r²SCAN+rVV10 run on hexagonal cesium neptunium selenide CsNpSe2 (space group P6_3/mmc, no. 194) finished: NN Np–Se separation = 2.97 Å, NN Cs–Se separation = 3.59 Å
r²SCAN run on Ni2CoS3 (space group P3m1) finished: average Bader charge of Ni = 0.63 e, average Bader charge of Co = 0.87 e, average Bader charge of S = -0.71 e
r²SCAN run on hexagonal yttrium zirconium boride YZr2B6 (space group P6/mmm, no. 191) finished: avg. Bader vol. (Y) = 12.2 Å³, avg. Bader vol. (Zr) = 12.5 Å³, avg. Bader vol. (B) = 10.1 Å³
r²SCAN run on monoclinic CeNa3Sb2S6 (space group C2/m, no. 12) finished: E_above_hull = 39 meV per atom, cohesion energy = 3.70 eV atom⁻¹, mass per unit volume = 3.79 g/cc, E_form (SOC) = -1.191 eV atom⁻¹
r²SCAN run on triclinic zinc tantalum oxide ZnTaO3 (space group P-1, no. 2) finished: average Bader charge of Zn = 0.69 e, average Bader charge of Ta = 3.04 e, average Bader charge of O = -1.25 e
r²SCAN run on orthorhombic Fe-Ru-Ir compound Fe5RuIr6 (space group Immm, no. 71) finished: mean atomic volume = 13.4 A^3/atom
r²SCAN+rVV10 run on monoclinic potassium sodium lead sulfide KNaPbS2 (space group C2/m, no. 12) finished: ΔHf = -0.97 eV atom⁻¹
r²SCAN+rVV10 run on monoclinic CrCuP2S6 (space group P2_1/c, no. 14) finished: largest spin magnetic moment in an atom-centered sphere = 2.76 μ_B, energy by which the best altermagnetic configuration is favored over the best non-altermagnetic one = -7.9 meV per magnetic atom